Crystal & Symmetry & Case & Method & Conduction band minimum below the vacuum level [eV] \\
\hline
Y2PtPdBi2 & R3m & (11-20) surface, 4.7 Å film & PBEsol & 3.44 \\
BiSbTe3 & C2/m & sheet, 2 layers & PBE+D3 & 4.27 \\